- amorphous In-Ga oxide (In:Ga = 2:1), O atom (bonded to 2 In and 1 Ga; 3.26 Å from the defect) at an O vacancy (charge 0; the missing O was bonded to 2 In and 2 Ga; nearest metals Ga at 1.6 Å, Ga at 1.7 Å, In at 2.6 Å, In at 2.8 Å and Ga at 3.4 Å): DFT (r2SCAN) (remark: such values missed their lab check; a learned potential made the glass; includes a lasting rearrangement of the glass) ¹⁷O quadrupole coupling C_Q (eQV_zz/h) 5.96 MHz, electric-field-gradient (EFG) asymmetry η 0.55
- freestanding HfO2 membrane with (001) faces and 6 cation layers, derived from the monoclinic P21/c polymorph, 2×1 cell, bare, 2 Dy on Hf sites and 1 O vacancy per 53 Å² cell, dopants in the outermost cation layer: one-shot HSE06 on r2SCAN+rVV10 orbitals and geometries (remark: not checked against measurements) dopant solution energy per Dy atom, bixbyite Dy2O3 consumed and monoclinic HfO2 released -0.140 eV per Dy
- LaCl3(10-10), reaction La* + 3 Cl* + NMe3(g) → La vacancy + LaCl3(NMe3)(g) at a top La atom (originally bonded to 8 Cl), 1.96 nm² cell: ωB97M-V//r2SCAN+rVV10 (remark: not checked against measurements) ΔE_overall per atom removed 3.91 eV
- clean (100) face of silicon with p(2×2)-ordered buckled dimers, band of the bend of CH bonded to two C and Hf (mixed with the C-C stretch of CH bonded to two C and Hf; the 4th highest in wavenumber of 6 such; 2 modes per cell) at the reacting site after the step HfCp(NMe2)3 → Hf(C5H5)(NMe2)2* + NMe2*, 1.2 nm² supercell: rev-vdW-DF2 (remark: not checked against measurements; the product may have lower forms) IR intensity per cell with the field normal to the surface 4.4 km/mol
- 2H-aluminum nitride, Al-site Zn next to Al-site Hf, lowest-energy configuration for each charge state: DD-r2SCAN (remark: its two charges lie on unlike sites or axes; not checked against measurements) (0/-) charge transition level above the VBM 5.91 eV, pressure coefficient of the energy separation from the VBM up to the (0/-1) level 11 meV/GPa, pressure derivative of the (0/-1) level depth below the conduction-band minimum 33 meV/GPa
- C (space group Fd-3m), vanadium (V, which isn't a vacancy) on C's site, charge 0, spin 1/2, about D2d symmetry, nucleus: C with 3 C at 1.50 to 1.51 Å and 1 V at 1.81 Å, 1.81 Å from the atom with the most spin, mean of 4 alike: hybrid DFT (HSE06) A_iso(¹³C) -16.9 MHz, dipolar ¹³C hyperfine coupling constant T (A∥ = a_iso + 2T) -0.62 MHz, spin-up minus spin-down electron count in the atom's Voronoi cell -0.005 electrons, site-projected net spin of s character (PAW sphere) -0.003 electrons, PAW-sphere p spin population of the atom -0.021 electrons
- monoclinic hafnia, Hf-site Sr next to Hf-site Al, lowest-energy configuration for each charge state: DFT (r2SCAN) (remark: not checked against measurements) algebraically smallest eigenvalue of Pij, the elastic dipole tensor, in the -3 charge state with EF at the valence-band edge (positive if the crystal expands) 2.5 eV, middle of the three eigenvalues of the elastic dipole P, charge state q = -3, Fermi level pinned at the VBM, P > 0 for expansion 10.9 eV, highest elastic dipole principal value for the defect with charge -3, Fermi level at the top of the valence band (expansion positive) 28.8 eV
- unpassivated Cu2O(111) surface, etch step SF4(g) → F (on 1 Cu) + SF3 (on 1 O), with the surface's Cu-Cu, Cu-Cu, Cu-Cu, Cu-Cu and Cu-Cu formed, and Cu-Cu, Cu-Cu, Cu-Cu, Cu-Cu and Cu-Cu parted (SF4 breaking its S-F bond), 1.24 nm² supercell: r2SCAN+rVV10 (remark: the reference surface relaxed to a lower form; the surface is metastable, as it has a lower form; charges from the smooth valence density) Σq_Bader (gas-derived atoms, products adsorbed) -0.19 e
- Mg on the Ni site at the coincidence interface between NiAl(110) and O-terminated α-quartz SiO2(0001), 1.74 nm² of interface per solute atom, surface cell ratio 15:8, relative rotation 30°, residual SiO2 strain 2.9% / 0.8%: DFT-PBEsol (remark: not checked against measurements; an idealized interface, with no sites tried inside the SiO2; the partner has distorted; the solute relaxes over 1 Å off that site) ΔE_seg for the lowest-energy segregation site, bulk NiAl substitutional reference (negative = attractive) -3.17 eV
- bare (110) facet of GaP, etch step CF4(g) → CF3 (near the surface, with no covalent bond to it) + F (on 1 Ga) (CF4 breaking its C-F bond), surface unit cell of 1.25 nm²: RPBE//r2SCAN+rVV10 (remark: not checked against measurements; a spin crossing wasn't calculated; its electronic state is in doubt) reverse barrier -0.01 eV
- hexagonal NbB2 (niobium diboride) (space group P6/mmm), Os_i diffusion: DFT (r2SCAN) (remark: not checked against measurements; the ideal crystal is unstable in this method) migration energy in the (001) plane 3.91 eV, upper bound on the barrier to 3D long-range migration, Em 4.30 eV, highest saddle-point energy along the Os diffusion path relative to bulk Os 11.28 eV, E_int − E_min, with E_int for the true interstitial and E_min for the lowest-energy form, on a host site 3.28 eV, migration barrier for purely interstitial diffusion, without occupying a host lattice site 0.63 eV
- the second transition state in the aqueous cleavage of the Sc-N bond of ScCl2(H2O)-NHSc(OH)2(H2O) (a cluster model of ScN) by HF, 3 further explicit waters, etchant at 1 mol/L, a path on which the metal first binds the new group; at this point: Sc-N breaks and 2 H transfers: ωB97M-V/SMD//B3LYP-D4 bond order (Wiberg) of the Sc–N linkage to the departing fragment 0.25, intrinsic atomic orbital (IAO) charge on the Sc center 1.19 e, IAO-derived partial atomic charge on the N being displaced -0.95 e
- gaseous MnCp(CO)2(NH3), name: amminedicarbonyl(cyclopentadienyl)manganese: ωB97M-V//ωB97X-D3(BJ) Mn(3d) character of the hole left by vertical ionisation 78 %, C(2p) character of the hole left by vertical ionisation 14 %, O(2p) character of the hole left by vertical ionisation 6 %, RMS radius of the orbital vacated by vertical ionization 1.4 Å
- gas-phase dissociative electron attachment e⁻ + ScCl2(OtBu) → ScCl(OtBu) + Cl⁻: ωB97M-V//ωB97X-D3(BJ) (remark: not checked against measurements) minimum energy thermochemically required for the reaction at 0 K 1.66 eV
- Nb4N3 (space group I4/mmm), Y migration by the vacancy mechanism, on Nb's site, paired with a vacancy of Nb, rich limits set by the pure elements or spontaneous vacancies, ignoring other compounds: RPBE on r2SCAN geometries (remark: the same calculation in r2SCAN missed its lab check; diffusion in real samples may be far faster) Nb-rich activation energy for diffusion via equilibrium vacancies 4.89 eV, N-rich activation energy for diffusion via equilibrium vacancies 3.52 eV
- hydroxylated monoclinic ZrO2(-111), with 4.5 bridging OH per nm², Si atom (bonded to H and 3 C) of intact adsorbed SiHMe3, coverage 0.75 per nm²: r2SCAN+rVV10 d_Si-H 1.50 Å, shortest Si–C bond length 1.86 Å, largest bonded Si–C distance 1.87 Å, height z (z = 0 at the top heavy atom of the adsorbate-free surface) 1.9 Å
- rutile tin dioxide, Sn-site Ir, N↑ − N↓ equivalent to 1 μB at q = +2 and 2 μB at q = +1: HISS (remark: such barriers missed their lab check, and real ones can be far lower) classical electron trapping barrier from configuration-coordinate potential energy curves, defect charge +2 before capture 1.68 eV, Marcus barrier for conduction-band electron capture by the +2 charge state 2.22 eV, classical hole capture barrier at charge +1 from the configuration coordinate diagram 0.03 eV, Marcus-theory energy barrier to hole capture, initial charge +1 0.04 eV
- initially bare Ru(0001), then modified (added Cl: 7.9 per nm²), recoil ejection of RuCl from the surface, kick along the outward normal to the group fragment of 1 Ru and 1 Cl as a whole with ligands that it shared with its neighbours, which has 9 Ru-Ru, 2 Ru-Cl and 2 Cl-Ru bonds to the surface and whose Ru lies 2.09 Å below the highest atom, 0.76 nm² cell at 0 K, one trajectory after a recoil of 10.08 eV: r2SCAN molecular dynamics ΔE_pot(t = 14.89 fs) 1.04 eV, ΔE_pot(t = 29.95 fs) 2.51 eV, ΔE_pot(t = 46.34 fs) 3.61 eV, ΔE_pot(t = 64.26 fs) 4.26 eV, ΔE_pot(t = 82.29 fs) 4.94 eV, ΔE_pot(t = 105.19 fs) 5.74 eV
- trigonal V2N (divanadium nitride) (space group P-31m), N-site Ir, most stable of the symmetry-inequivalent sites: optB86b-vdW on r2SCAN geometries (remark: not checked against measurements) solution energy of Ir relative to bulk Ir and N2 6.40 eV
- hydroxylated (101) face of α-cristobalite SiO2 with 4.9 OH nm⁻² present as single silanols, band of the umbrella of CH3 bonded to Al (2 modes per cell) at the reacting site after the step O-SiMe3* + AlMe3 → O-AlMe2* + SiMe4 (earlier: SiMe3(NMe2) binds at O-H and loses NMe2 as HNMe2), 1.6 nm² supercell: DFT-PBEsol (remark: not checked against measurements; the product may have lower forms) IR intensity per cell with the field normal to the surface 41 km/mol
- reaction Rh(hfac)(CO)2* → Rh(CO)2* + hfac* on Rh(111) precovered with 23.5 B per nm², 1.57 nm² cell, hfac: hexafluoroacetylacetonate: harmonic transition-state theory on optB88-vdW//rev-vdW-DF2 (remark: the same calculation in rev-vdW-DF2 missed its lab check on clean surfaces' barriers; the surface itself rearranges; the layer has a lower arrangement that the search missed; the saddle has no imaginary mode on a rigid slab; the search may have missed a lower arrangement of the layer; DFT didn't follow the whole path; an earlier saddle may be higher; may be too fast, as any rise to the separated fragments isn't counted) log10 of the forward rate constant in s⁻¹ at 200 °C 7.7, log10 of the forward rate constant in s⁻¹ at 300 °C 8.5, log10 of the forward rate constant in s⁻¹ at 400 °C 9.0
- wurtzite gallium nitride (space group P63mc), Ga-site Mg next to Ga-site Mg, charge -1, spin 1/2, about Cs symmetry, nucleus: Mg with 4 N at 2.00 to 2.14 Å, part of the defect, 2.14 Å from the atom with the most spin: hybrid DFT (HSE06) (remark: the isotropic part lacks core polarization) ²⁵Mg isotropic hyperfine coupling constant 4.92 MHz, ²⁵Mg axial hyperfine parameter b (A∥ = a + 2b) -1.61 MHz
- 4H-silicon carbide, Ni in an interstitial position, 4H polytype, charge +1, 1 unpaired electron(s): DFT-PBEsol (remark: rough, as its electronic state depends on the k-points) minimum nickel–carbon separation r_min 1.92 Å, 2nd shortest Ni-C interatomic distance around Ni 1.95 Å, d(Ni–C) for the 3rd nearest C atom 1.97 Å, distance between Ni and its 4th closest C neighbour 2.02 Å, minimum nickel–silicon separation r_min 2.23 Å, 2nd shortest Ni-Si interatomic distance around Ni 2.26 Å
- amorphous 2:1:3 indium-gallium-zinc oxide, In atom (bonded to 5 O; 2.47 Å from the defect) at an O vacancy with two H 3.6 and 3.9 Å away (charge +2; as one H on metal and a hydroxyl; the missing O was bonded to 1 In and 3 Zn; the metals nearest to the vacant site are Zn at 1.7 Å, Zn at 2.2 Å, Zn at 2.2 Å, In at 2.5 Å and Zn at 3.0 Å): LAK on r2SCAN geometries (remark: such values missed their lab check, which had only other elements; a learned potential made the glass) nuclear quadrupole interaction constant C_Q(¹¹⁵In) 385 MHz